Compound	Symmetry	Theory	Result
Mg2Si2AsP3	C2	PET-OMAD-S (machine-learned potential)	polycrystalline shear modulus in the Voigt-Reuss-Hill approximation 27.12 GPa; E_Hill 71.99 GPa; highest phonon frequency at q = 0 for the cell used in the calculation 473.3 1/cm; excess enthalpy over a mechanical mixture of I-42d MgSiP2 and I-42d MgSiAs2 1.224 meV/atom; ν (Hill average) 0.327; isotropic aggregate VP 6.307 km/s
CdZn3Se2Te2	P3m1	DFT (PBEsol)	polycrystalline shear modulus in the Voigt-Reuss-Hill approximation 20.42 GPa; E_Hill 54.12 GPa; elastic constant C11 77.61 GPa; elastic constant C12 39.21 GPa; elastic constant C13 32.50 GPa; elastic constant C33 102.6 GPa
Ba4N2HCl	R-3m	MACE-MPA-0 (machine-learned potential)	polycrystalline shear modulus in the Voigt-Reuss-Hill approximation 17.19 GPa; E_Hill 44.72 GPa; elastic constant C11 63.81 GPa; elastic constant C12 29.20 GPa; elastic constant C13 22.93 GPa; elastic constant C33 59.50 GPa
CdGa4Sb4Te	R3m	DFT (PBEsol)	polycrystalline shear modulus in the Voigt-Reuss-Hill approximation 26.21 GPa; E_Hill 66.66 GPa; elastic constant C11 86.84 GPa; elastic constant C12 29.71 GPa; elastic constant C13 26.89 GPa; elastic constant C33 98.08 GPa
Rb2InScS4	P2/m	DFT (PBEsol)	polycrystalline shear modulus in the Voigt-Reuss-Hill approximation 26.63 GPa; E_Hill 67.72 GPa; ν (Hill average) 0.272; isotropic aggregate VP 4.650 km/s; aggregate shear-wave velocity VS 2.603 km/s
LaIr3Rh2	P6/mmm	PET-OMat-S (machine-learned potential)	polycrystalline shear modulus in the Voigt-Reuss-Hill approximation 70.38 GPa; E_Hill 188.4 GPa; elastic constant C11 269.4 GPa; elastic constant C12 149.2 GPa; elastic constant C13 142.5 GPa; elastic constant C33 354.3 GPa
NaLiS	F-43m	PBEsol+D3(BJ)	polycrystalline shear modulus in the Voigt-Reuss-Hill approximation 17.57 GPa; E_Hill 45.73 GPa; elastic constant C11 71.19 GPa; elastic constant C12 22.08 GPa; elastic constant C44 14.00 GPa
Bi4Te4SeS	P2/m	DFT-LDA	polycrystalline shear modulus in the Voigt-Reuss-Hill approximation 23.85 GPa; E_Hill 59.60 GPa; highest phonon frequency at q = 0 for the cell used in the calculation 181.2 1/cm; ν (Hill average) 0.249
LaRhF6	R-3	SevenNet-0 (machine-learned potential)	polycrystalline shear modulus in the Voigt-Reuss-Hill approximation 12.56 GPa; E_Hill 29.17 GPa; elastic constant C11 26.16 GPa; elastic constant C12 -1.44 GPa; elastic constant C13 14.00 GPa; elastic constant C33 42.53 GPa
Ga2Al4P3N3	P3m1	DFT (PBEsol)	polycrystalline shear modulus in the Voigt-Reuss-Hill approximation 59.56 GPa; E_Hill 152.9 GPa; elastic constant C11 199.0 GPa; elastic constant C12 71.70 GPa; elastic constant C13 71.20 GPa; elastic constant C33 238.6 GPa
La4N2O3	C2/m	MACE-MPA-0 (machine-learned potential)	polycrystalline shear modulus in the Voigt-Reuss-Hill approximation 33.65 GPa; E_Hill 88.17 GPa; ν (Hill average) 0.310; isotropic aggregate VP 4.509 km/s; aggregate shear-wave velocity VS 2.365 km/s; elastic-constant Debye temperature TD 293.2 K
SrAsPN4	Cc	PET-MAD-S 1.6 (machine-learned potential)	polycrystalline shear modulus in the Voigt-Reuss-Hill approximation 63.12 GPa; E_Hill 157.4 GPa; ν (Hill average) 0.247; isotropic aggregate VP 6.503 km/s; aggregate shear-wave velocity VS 3.772 km/s; elastic-constant Debye temperature TD 525.4 K
CaMg3Sb2N6	P1	DFT (PBEsol)	polycrystalline shear modulus in the Voigt-Reuss-Hill approximation 49.71 GPa; E_Hill 129.8 GPa; ν (Hill average) 0.306; isotropic aggregate VP 6.462 km/s; aggregate shear-wave velocity VS 3.416 km/s
Ta2W3C5	Amm2	MACE-MPA-0 (machine-learned potential)	polycrystalline shear modulus in the Voigt-Reuss-Hill approximation 186.0 GPa; E_Hill 484.8 GPa; ν (Hill average) 0.303; isotropic aggregate VP 6.614 km/s; aggregate shear-wave velocity VS 3.515 km/s; elastic-constant Debye temperature TD 530.1 K
HfTiInN	P-3m1	MACE-MPA-0 (machine-learned potential)	polycrystalline shear modulus in the Voigt-Reuss-Hill approximation 78.15 GPa; E_Hill 199.5 GPa; elastic constant C11 245.8 GPa; elastic constant C12 86.36 GPa; elastic constant C13 99.97 GPa; elastic constant C33 276.3 GPa
Mg2CdSc6In3	C2/m	PET-OMat-S (machine-learned potential)	polycrystalline shear modulus in the Voigt-Reuss-Hill approximation 29.55 GPa; E_Hill 76.19 GPa; highest phonon frequency at q = 0 for the cell used in the calculation 273.3 1/cm; ν (Hill average) 0.289; isotropic aggregate VP 4.575 km/s; aggregate shear-wave velocity VS 2.491 km/s